Calculated properties

formula & case & method & remark & BE(Mo 3d5/2) relative to the Fermi edge with single-line experimental calibration [eV] & ΔE$_B$(Mo 3d5/2) relative to the substrate line [eV] \\
\hline
Mo(110) (clean surface) & surface Mo atom (bonded to 10 Mo, and to N of the adsorbate; 0.2 Å above the adsorbate-free surface's top heavy atom; one of 2 alike) beside intact adsorbed Ti(NMe2)4, adsorbate coverage of 0.89 per nm² & PBEsol ΔSCF on r2SCAN+rVV10 geometries & its lab check passed, but had no case like this & 227.83 & -0.06 \\